crystal; symmetry; case; lab value; functional; result
Ga2TaSbO8; Cmmm, #65; at 3 GPa; -; HSE06; calculated minimum vertical band gap 3.614 eV
C6H6BFO2; P21/c, #14; biaxial ε_∥ = +2%, (010) plane; -; HSE06+D3; "calculated minimum vertical band gap 4.980 eV; ΔE vs. the undeformed cell 0.322 meV atom⁻¹; direction-averaged in-plane stress σ_ip (positive for tension) 0.578 GPa"
CdBi2O4; C2/m, #12; -; -; HSE06; "calculated minimum vertical band gap 3.028 eV; hole conductivity effective mass (directional harmonic mean) 0.910 m0"
SbNbO4; C2/c, #15; -; SbNbO4 (Pna21): band gap = 3.1 eV (powder); HSE06; "calculated minimum vertical band gap 3.226 eV; median photon energy hν for optical transitions 6.926 eV"